Simulation summary

| Compound | Case | Method | Remark | Trap energy E_T − E_V for the +1/0 transition, with respect to the GaN valence band [eV] | (+1/0) charge transition level below the CBM of GaN [eV] | +1/0 CTL referenced to the VBM of amorphous SiO2 [eV] | E_C − E_t (+1/0, a-SiO2) [eV] |
|---|---|---|---|---|---|---|---|
| N substituting for O near the SiO2/GaN interfaces on both polar faces | amorphous SiO2 on GaN(0001) (Ga face), interface no. 1, 1.3 Å from the interface into the SiO2, nearest neighbours 1 Ga + 1 Si | HSE06 | one site in one model; a metastable level; this method missed its lab check | 0.97 | 2.24 | 2.02 | 5.46 |